cleavage of CHC* into CH* and adsorbed carbon on θ-CuAl2(001) terminated by Al by optB88-vdW//rev-vdW-DF2 (remark: the same calculation in rev-vdW-DF2 missed its lab check; the surface itself rearranges) → activation barrier from the adsorbed reactant 0.95 eV